cyclo[C(CH2CH3)CH2CHCHCHCH] adsorbed on Ru(10-11) by rev-vdW-DF2 => nearest-neighbour C_ads–Ru_surf distance 2.12 Å, max. C-C bond length (adsorbate) 1.52 Å